[PBE+D3(BJ)] tetragonal MoOS (space group P4/nmm, tetragonal): cell parameter a = 3.218 Å, cell parameter along the c axis = 7.802 Å, crystal density = 5.919 g/cc, average nearest-neighbor distance ⟨dNN⟩ = 2.248 Å
[PBE] monoclinic YInSc2Al2N6 (space group C2, monoclinic), -0.8% uniaxial strain along [010]: cell parameter a = 5.554 Å, b-axis length = 9.448 Å, cell parameter along the c axis = 5.551 Å, crystal density = 5.278 g/cc, average nearest-neighbor distance ⟨dNN⟩ = 2.137 Å, shortest bond length from In to its first coordination sphere = 2.276 Å
[r²SCAN] trigonal CuCdAlO3 (copper cadmium aluminum oxide) (space group P3m1, trigonal), at 8 GPa: cell parameter a = 2.907 Å, cell parameter along the c axis = 8.283 Å, crystal density = 6.875 g/cc, average nearest-neighbor distance ⟨dNN⟩ = 2.028 Å, ⟨dNN⟩ (Al site, 6-fold coordination) = 1.933 Å
[PBE+U] CsV3O8 (space group P21/m): cell parameter a = 5.147 Å, b-axis length = 8.763 Å, cell parameter along the c axis = 8.513 Å, β (conventional cell) = 97.80 °
[PBE] monoclinic La3Pd5Ni2As4 (lanthanum palladium nickel arsenide) (space group C2/m, monoclinic): cell parameter a = 16.03 Å, b-axis length = 4.229 Å, cell parameter along the c axis = 9.548 Å, β (conventional cell) = 126.5 °
[PBE+U] orthorhombic CsCoHfF7 (cesium cobalt hafnium fluoride) (space group Cmcm, orthorhombic): cell parameter a = 6.542 Å, b-axis length = 11.28 Å, cell parameter along the c axis = 8.394 Å
[PBE] orthorhombic Ti3N2O3 (space group Cmc2_1, orthorhombic), +1.6% biaxial strain in the (001) plane: cell parameter a = 3.817 Å, b-axis length = 10.08 Å, cell parameter along the c axis = 9.929 Å, crystal density = 3.819 g/cc, average nearest-neighbor distance ⟨dNN⟩ = 1.941 Å, shortest bond length from O to its first coordination sphere = 1.935 Å
[PBE] monoclinic ordered TiSi0.625Ge0.375 (space group Cm, monoclinic), at 8 GPa: cell parameter a = 9.752 Å, b-axis length = 7.730 Å, cell parameter along the c axis = 6.508 Å, crystal density = 5.246 g/cc, average nearest-neighbor distance ⟨dNN⟩ = 2.494 Å, shortest bond length from Ti to its first coordination sphere = 2.469 Å
[PBEsol] hexagonal Cu2ScAlO4 (copper scandium aluminum oxide) (space group P-6m2, hexagonal), +1.5% biaxial strain in the (11-20) plane: cell parameter a = 3.053 Å, cell parameter along the c axis = 23.07 Å, crystal density = 4.754 g/cc, average nearest-neighbor distance ⟨dNN⟩ = 1.898 Å, shortest bond length from Sc to its first coordination sphere = 2.072 Å, longest Sc–neighbour distance in the first coordination sphere = 2.083 Å
[PBE] trigonal Al3PAsSb (space group P3m1, trigonal), -1% uniaxial strain along [11-20]: cell parameter a = 4.112 Å, cell parameter along the c axis = 10.13 Å, crystal density = 3.478 g/cc, average nearest-neighbor distance ⟨dNN⟩ = 2.469 Å, shortest bond length from Sb to its first coordination sphere = 2.597 Å, longest Sb–neighbour distance in the first coordination sphere = 2.677 Å
[PBEsol] trigonal LuYO3 (lutetium yttrium oxide) (space group P3m1, trigonal): cell parameter a = 3.594 Å, cell parameter along the c axis = 5.743 Å, crystal density = 8.060 g/cc, average nearest-neighbor distance ⟨dNN⟩ = 2.228 Å, shortest bond length from Lu to its first coordination sphere = 2.142 Å
[r²SCAN] trigonal GaAl5P3As3 (space group P3m1, trigonal): cell parameter a = 3.942 Å, cell parameter along the c axis = 19.31 Å, crystal density = 3.338 g/cc, average nearest-neighbor distance ⟨dNN⟩ = 2.396 Å, shortest bond length from Al to its first coordination sphere = 2.368 Å, longest Al–neighbour distance in the first coordination sphere = 2.456 Å